Calculated properties

Ba₂RhPd₃In₄ intermetallic (P-4m2, #115) | r²SCAN | calculated electronic band gap: 0.00 eV
yttrium palladium silicide (Y₂PdSi₃) (P6/mmm, #191) | r²SCAN | electron occupation of the 4d subshell per yttrium atom: 2.1 | Y 4d-band center vs. EF (occupied states): -2.67 eV | electron occupation of the 4d subshell per palladium atom: 9.3 | Pd 4d-band center vs. EF (occupied states): -4.14 eV | electron occupation of the 3p subshell per silicon atom: 3.0 | Si 3p-band center vs. EF (occupied states): -3.66 eV